r2SCAN (VASP) predicts that Bi solute atom at an P lattice site, coherent TB on (111), in cubic InP (No. 216) (rotation twin, q = 0) (remark: not checked against measurements; no larger than its uncertainty) has a change in the fault energy per 1% of sites (of the P sites, estimated for a dilute random solution) of 0.1 mJ/m². HSE06 on r2SCAN geometries predicts that an O atom (of a hydroxyl; neighbours Zn at 1.97 Å (which has 4 O), In at 2.11 Å (5 O); H at 0.967 Å; 0.97 Å from the defect) at interstitial H (charge +1; as a hydroxyl; nearest metals Zn at 2.5 Å, In at 2.6 Å, Ga at 2.6 Å, In at 3.3 Å and Ga at 3.4 Å) in a-In–Ga–Zn–O with cation ratio In:Ga:Zn = 4:2:3 (remark: such values missed their lab check; a learned potential made the glass; includes a lasting rearrangement of the glass) has a ¹⁷O NMR quadrupolar coupling parameter C_Q of -6.22 MHz and an EFG asymmetry parameter η of 0.65. r2SCAN with HSE06 band edges predicts that Ru on Sr's site in cubic SrTiO3 (Pm-3m) (remark: less sure for a partly filled d or f shell; a charge may not be stable; the host's gap is unsure) has a (4+/3+) thermodynamic transition level above the valence band edge of 0.88 eV, a (4+/3+) thermodynamic transition level below the conduction band edge of 2.45 eV, a (3+/2+) thermodynamic transition level above the valence band edge of 1.11 eV, a (3+/2+) thermodynamic transition level below the conduction band edge of 2.22 eV, a (0/2-) thermodynamic transition level above the valence band edge of 3.18 eV and a (0/2-) thermodynamic transition level below the conduction band edge of 0.15 eV. rev-vdW-DF2 predicts that the reaction CH2CH* → CH2* + CH* on Al-terminated RuAl(100) has a d(C–C) at the saddle point for the bond being cleaved of 2.37 Å, a ν‡ (magnitude of the imaginary frequency, fixed slab) of 317 cm-1, a net Bader charge on the adsorbate in the activated complex of -2.31 e and a ΔZPE‡ (forward) of -0.11 eV. PBE0-D3(BJ)/SMD//B3LYP-D4 with no outer waters and a literature proton hydration energy gives the acid dissociation [Si(OH)4] ⇌ [SiO(OH)3]⁻ + H⁺ in water (remark: the same calculation in ωB97M-V/SMD missed its lab check; the method's mean absolute error on like measurements is 4.1 log units) an ionisation constant pKa at 25 °C of 14.9. RPBE//rev-vdW-DF2 predicts that the reaction IrO(EtCp)* → Ir(EtCp)* + O* on Ir(111) (remark: this method puts whole depositions too far uphill) has a ΔE_rxn (species adsorbed separately) of -0.71 eV. ωB97M-V//ωB97X-D3(BJ) gives the gas-phase dissociation SnMe2Br⁻ → SnMe2 + Br⁻ (remark: not checked against measurements) an energy of dissociation at 0 K of 1.53 eV. r2SCAN gives a Zn atom (bonded to 4 O; 2.69 Å from the defect) at an O vacancy (charge 0; the missing O was bonded to 1 Ga and 3 Zn; nearest metals Ga at 1.5 Å, Zn at 1.5 Å, Zn at 2.6 Å, Zn at 2.7 Å and Ga at 3.6 Å) in InGaZnO4 in the amorphous phase (remark: not checked against measurements; a learned potential made the glass; with the core hole its sign may differ) a Zn 1s XPS binding energy shift (initial-state approximation) referenced to the mean of all Zn sites in the defect-free film of 0.52 eV and an initial-state zinc 1s core-electron binding energy minus that of the same atom without the defect of 0.01 eV. r2SCAN gives Al (Fm-3m) (in shear on (111) along [11-2], other stresses relaxed) a deformation energy (1.4% strain in shear) of 0.4 meV atom⁻¹, a deformation energy (3.5% strain in shear) of 2.4 meV atom⁻¹, a deformation energy (7% strain in shear) of 9.4 meV atom⁻¹, a deformation energy (10.5% strain in shear) of 19.9 meV atom⁻¹ and a deformation energy (14% strain in shear) of 32.5 meV atom⁻¹. transition-state theory on optB88-vdW//r2SCAN+rVV10 predicts that the reaction aniline → NHPh* + H* (by N-H scission, opening one of the surface's Si-Si bonds) on Si(100)-(2×1):OH,H (one pair per dimer, OH confined to one side of the dimer row) (surface cell area 1.18 nm², p = 10 Pa) (remark: r2SCAN+rVV10 missed its lab check on sticking probabilities; the product can fall back, so it assumes a further step that takes 1 s; the saddle covers only part of the step) has a common logarithm of the net per-site reaction rate in s⁻¹ at 150 °C, competition from other reactions ignored of -6.3, a common logarithm of the net per-site reaction rate in s⁻¹ at 250 °C, competition from other reactions ignored of -5.4, a common logarithm of the net per-site reaction rate in s⁻¹ at 350 °C, competition from other reactions ignored of -6.1 and a common logarithm of the net per-site reaction rate in s⁻¹ at 450 °C, competition from other reactions ignored of -7.1. HSE06 on r2SCAN geometries gives an O atom (bonded to 1 In, 1 Ga and 1 Zn; 2.52 Å from the defect) at an O vacancy holding one H (charge +1; as H on metal; the missing O was bonded to 1 In and 2 Ga; nearest metals Ga at 1.9 Å, In at 2.0 Å, Ga at 2.9 Å, In at 3.1 Å and Zn at 3.3 Å) in a-In–Ga–Zn–O with cation ratio In:Ga:Zn = 1:2:1 (remark: such values missed their lab check; a learned potential made the glass; includes a lasting rearrangement of the glass) a ¹⁷O NMR quadrupolar coupling parameter C_Q of 6.09 MHz. detailed balance with unit sticking on r2SCAN+rVV10//rev-vdW-DF2 predicts that (CH3)3CNH2 adsorbed on the Si-terminated Mo5Si3(110) surface (remark: the same calculation in rev-vdW-DF2 missed its lab check on binding energies) has a base-10 logarithm of the desorption rate constant in s⁻¹ at 200 °C of 6.4, a base-10 logarithm of the desorption rate constant in s⁻¹ at 300 °C of 8.2 and a base-10 logarithm of the desorption rate constant in s⁻¹ at 400 °C of 9.5. harmonic transition-state theory on RPBE//rev-vdW-DF2 predicts that the reaction CCHCHC(C)O* → CCHCHCC* + O* on Rh(211) has a base-10 logarithm of the forward reaction rate constant in s⁻¹ at 200 °C of -1.9, a base-10 logarithm of the forward reaction rate constant in s⁻¹ at 300 °C of 0.8, a base-10 logarithm of the forward reaction rate constant in s⁻¹ at 400 °C of 2.7 and a log10 k_b (s⁻¹ per site, unit coverages) at 300 °C of 0.9. r2SCAN+rVV10 gives benzenethiol adsorbed on amorphous HfO2 with 6.7 OH per nm² (1.19 nm² cell) (remark: not checked against measurements; one patch of a glass that a learned potential made) an energy change on adsorption of the intact molecule (negative if bound) of -1.06 eV. transition-state theory on optB88-vdW//r2SCAN+rVV10 gives the reaction toluidine → C7H8N* + H* (by C-H scission; toluidine = p-toluidine) on clean W(110) surface (surface cell area 1.13 nm², p = 10 Pa) (remark: r2SCAN+rVV10 missed its lab check on sticking probabilities) an Arrhenius activation energy for reaction from the adsorbed state (250 °C) of 0.59 eV, a log10 of the first-order rate constant for reaction of the adsorbed species, in s⁻¹, at 250 °C of 7.0, a log10 of the backward rate constant (s⁻¹) at 250 °C of 1.6 and a log10 of the probability of reaction per gas-surface collision at 250 °C of 0.0. PBEsol + Boltzmann transport with a constant mean free path gives monoclinic Nb2Te3 (No. 12) (crystal structure from r²SCAN, cell edges b, c, a in order of increasing length) (remark: not checked against measurements; without dispersion, so weakly bound layers or chains may lie too far apart) a transverse Lorentz-force magnetoresistance Δρ/ρ (mean over three axes, B × MFP = 100 T nm) of 3.8 %, a transverse Lorentz-force magnetoresistance Δρ/ρ (mean over three axes, B × MFP = 1000 T nm) of 89 %, a longitudinal Lorentz-force magnetoresistance Δρ/ρ_0 (three-axis mean, B × mean free path = 100 T nm) of 2.4 % and a longitudinal Lorentz-force magnetoresistance Δρ/ρ_0 (three-axis mean, B × mean free path = 1000 T nm) of 39 %.